Simulation summary

* orthorhombic Ba2GeO4 (space group Pnma, No. 62): r2SCAN mean Bader atomic volume of barium 26.8 Å^3, mean Bader atomic volume of germanium 8.6 Å^3, mean Bader atomic volume of oxygen 18.7 Å^3
* tetragonal Ca-Nb-Rh compound CaNbRh2 (space group P4/mmm, No. 123): r2SCAN mean Bader atomic volume of calcium 13.6 Å^3, mean Bader atomic volume of niobium 12.9 Å^3, mean Bader atomic volume of rhodium 23.5 Å^3
* cubic Zr-Cu-In compound ZrCuIn (space group F-43m, No. 216): r2SCAN mean Bader atomic volume of zirconium 16.3 Å^3, mean Bader atomic volume of copper 18.9 Å^3, mean Bader atomic volume of indium 24.4 Å^3
* orthorhombic Mg-Pd-Sn compound Mg8Pd2Sn (space group Imm2, No. 44): r2SCAN mean Bader atomic volume of magnesium 8.1 Å^3, mean Bader atomic volume of palladium 51.9 Å^3, mean Bader atomic volume of tin 52.3 Å^3
* tetragonal Nb-W-Cr compound Nb2WCr (space group P4/mmm, No. 123): r2SCAN mean Bader atomic volume of niobium 15.2 Å^3, mean Bader atomic volume of tungsten 19.7 Å^3, mean Bader atomic volume of chromium 14.0 Å^3
* trigonal Eu3MgTa2O9 (europium magnesium tantalum oxide) (space group P-3m1, No. 164): r2SCAN mean Bader atomic volume of europium 17.6 Å^3, mean Bader atomic volume of magnesium 4.3 Å^3, mean Bader atomic volume of tantalum 8.7 Å^3, mean Bader atomic volume of oxygen 13.0 Å^3
* tetragonal K2PtCl6 (potassium platinum chloride) (space group I4/m, No. 87): r²SCAN+rVV10 mean Bader atomic volume of potassium 21.0 Å^3, mean Bader atomic volume of platinum 14.1 Å^3, mean Bader atomic volume of chlorine 28.2 Å^3
* hexagonal Hf-Ir-In compound HfIrIn (space group P-62m, No. 189): r2SCAN mean Bader atomic volume of hafnium 13.8 Å^3, mean Bader atomic volume of iridium 24.0 Å^3, mean Bader atomic volume of indium 17.7 Å^3
* monoclinic La4N2SeS2 (space group C2/m, No. 12): r²SCAN+rVV10 mean Bader atomic volume of lanthanum 22.5 Å^3, mean Bader atomic volume of nitrogen 16.0 Å^3, mean Bader atomic volume of selenium 32.5 Å^3, mean Bader atomic volume of sulfur 34.6 Å^3
* Heusler InPd2Sc (space group Fm-3m, No. 225): r2SCAN mean Bader atomic volume of scandium 10.5 Å^3, mean Bader atomic volume of palladium 20.7 Å^3, mean Bader atomic volume of indium 17.7 Å^3
* tetragonal Hf2NiRuSb2 (hafnium nickel ruthenium antimonide) (space group I-42d, No. 122): r2SCAN mean Bader atomic volume of hafnium 14.9 Å^3, mean Bader atomic volume of nickel 16.3 Å^3, mean Bader atomic volume of ruthenium 21.3 Å^3, mean Bader atomic volume of antimony 25.3 Å^3
* rhombohedral Hg3In2S6 (mercury indium sulfide) (space group R3, No. 146): r²SCAN+rVV10 mean Bader atomic volume of mercury 24.2 Å^3, mean Bader atomic volume of indium 19.2 Å^3, mean Bader atomic volume of sulfur 28.6 Å^3
* monoclinic Re2RbO4F7 (space group P2/c, No. 13): r²SCAN+rVV10 mean Bader atomic volume of rubidium 23.8 Å^3, mean Bader atomic volume of rhenium 8.9 Å^3, mean Bader atomic volume of oxygen 15.5 Å^3, mean Bader atomic volume of fluorine 13.8 Å^3
* hexagonal Ce-Pd-Sn compound CePdSn (space group P-62m, No. 189): r2SCAN mean Bader atomic volume of cerium 21.5 Å^3, mean Bader atomic volume of palladium 23.4 Å^3, mean Bader atomic volume of tin 25.2 Å^3
* orthorhombic InSb3S6 (space group Cmc2_1, No. 36): r²SCAN+rVV10 mean Bader atomic volume of indium 19.6 Å^3, mean Bader atomic volume of antimony 22.5 Å^3, mean Bader atomic volume of sulfur 29.0 Å^3
* IrV2Se6 (space group P-1): r²SCAN+rVV10 mean Bader atomic volume of iridium 16.5 Å^3, mean Bader atomic volume of vanadium 9.6 Å^3, mean Bader atomic volume of selenium 25.3 Å^3
* tetragonal Cu-Au-Zn compound CuAu2Zn (space group P4/mmm, No. 123): r2SCAN mean Bader atomic volume of copper 11.1 Å^3, mean Bader atomic volume of gold 19.0 Å^3, mean Bader atomic volume of zinc 11.0 Å^3
* triclinic BaHgSn2Cl8 (barium mercury tin chloride) (space group P-1, No. 2): r²SCAN+rVV10 mean Bader atomic volume of barium 28.2 Å^3, mean Bader atomic volume of mercury 23.0 Å^3, mean Bader atomic volume of tin 25.2 Å^3, mean Bader atomic volume of chlorine 30.7 Å^3
* tetragonal Sr-Ag-In compound SrAg3In4 (space group P4/mmm, No. 123): r2SCAN mean Bader atomic volume of strontium 21.4 Å^3, mean Bader atomic volume of silver 25.6 Å^3, mean Bader atomic volume of indium 25.2 Å^3
* tetragonal LaRh2IrB (lanthanum rhodium iridium boride) (space group P4/mmm, No. 123): r2SCAN mean Bader atomic volume of lanthanum 17.8 Å^3, mean Bader atomic volume of rhodium 16.9 Å^3, mean Bader atomic volume of iridium 19.4 Å^3, mean Bader atomic volume of boron 6.8 Å^3
* monoclinic Zr-Fe compound Zr2Fe (space group C2/m, No. 12): r2SCAN mean Bader atomic volume of zirconium 18.6 Å^3, mean Bader atomic volume of iron 20.5 Å^3
* LaNi3B (space group Imma): r2SCAN mean Bader atomic volume of lanthanum 20.9 Å^3, mean Bader atomic volume of nickel 14.0 Å^3, mean Bader atomic volume of boron 8.8 Å^3
* orthorhombic Au3In2Si (gold indium silicide) (space group Cmcm, No. 63): r2SCAN mean Bader atomic volume of gold 22.9 Å^3, mean Bader atomic volume of indium 19.8 Å^3, mean Bader atomic volume of silicon 14.3 Å^3
* triclinic Cd(C4H3N2Cl)2(SCN)2 (space group P-1, No. 2): r²SCAN+rVV10 mean Bader atomic volume of cadmium 15.5 Å^3, mean Bader atomic volume of carbon 9.4 Å^3, mean Bader atomic volume of nitrogen 16.4 Å^3, mean Bader atomic volume of hydrogen 5.7 Å^3, mean Bader atomic volume of sulfur 29.3 Å^3, mean Bader atomic volume of chlorine 30.1 Å^3